Calculated properties

A W atom (bonded to 4 N, and to N of the surface) of intact adsorbed W(NtBu)2(NMe2)2 on bare cubic TaN(100), distorted (coverage 0.65 per nm²) was studied in r²SCAN ΔSCF on r²SCAN+rVV10 geometries (remark: not checked against measurements; the thin slab distorts; the surface is metastable, as it has a lower form; the slab is probably too thin, so it may be 0.4 eV off; at best metastable, as a reacted form is lower; a bond of the surface opens; less sure for a transition metal in a compound), where its core-level W 4f7/2 binding-energy shift (relative to W bonded to 4 N in gaseous W(NtBu)2(NMe2)2, after adding the adsorbate-free surface's work function) equals -1.99 eV, its initial-state part of the W 4f7/2 shift (relative to W bonded to 4 N in gaseous W(NtBu)2(NMe2)2, after adding the adsorbate-free surface's work function) equals 0.64 eV and its final-state (screening) part of the W 4f7/2 shift (relative to W bonded to 4 N in gaseous W(NtBu)2(NMe2)2, after adding the adsorbate-free surface's work function) equals -2.63 eV. Within r²SCAN ΔSCF on r²SCAN+rVV10 geometries, a W atom (in Cl4W; bonded to 4 Cl, and to 5 Co of the surface) of reacted WCl6 (split into Cl4W (on Co) and 2 × Cl (on Co)) on bare Co(0001) (coverage 1.19 per nm²) (remark: not checked against measurements; other products may be lower; about the mean of a spin-split line; less sure for a transition metal in a compound) is found to have a core-level W 4f7/2 binding-energy shift (relative to W bonded to 6 Cl in gaseous WCl6, after adding the adsorbate-free surface's work function) of -6.33 eV, an initial-state part of the W 4f7/2 shift (relative to W bonded to 6 Cl in gaseous WCl6, after adding the adsorbate-free surface's work function) of -3.01 eV and a final-state (screening) part of the W 4f7/2 shift (relative to W bonded to 6 Cl in gaseous WCl6, after adding the adsorbate-free surface's work function) of -3.32 eV. A W atom (in C8H19N2OW; bonded to 2 N and O, and to 2 O of the surface) of the adsorbed product of the step O-W(NtBu)2(NMe2)* + H2O → O-W(NtBu)2(OH)* + HNMe2 (earlier: W(NtBu)2(NMe2)2 binds at O-H and loses NMe2 as HNMe2) on amorphous InGaZnO4 with 6.9 OH per nm² (coverage 0.86 per nm²) was studied in PBEsol ΔSCF on r²SCAN+rVV10 geometries (remark: not checked against measurements; one small patch, and a learned potential made the glass; the surface is metastable, as it has a lower form; the product may have lower forms; less sure for a transition metal in a compound), where its core-level W 4f7/2 binding-energy shift (relative to W bonded to 4 N in gaseous W(NtBu)2(NMe2)2) equals 0.70 eV. Within r²SCAN ΔSCF on r²SCAN+rVV10 geometries, a W atom (in F5W; bonded to 5 F, and to Pt of the surface) of the adsorbed product of the step WF6 → WF5* + F* on Pt(111) (clean surface) (coverage = 0.94/nm2) (remark: not checked against measurements; the program warned about the relaxation's electronic state; the product may have lower forms; less sure for a transition metal in a compound) is found to have a core-level W 4f7/2 binding-energy shift (relative to W bonded to 6 F in gaseous WF6, after adding the adsorbate-free surface's work function) of -5.37 eV, an initial-state part of the W 4f7/2 shift (relative to W bonded to 6 F in gaseous WF6, after adding the adsorbate-free surface's work function) of -1.33 eV and a final-state (screening) part of the W 4f7/2 shift (relative to W bonded to 6 F in gaseous WF6, after adding the adsorbate-free surface's work function) of -4.04 eV.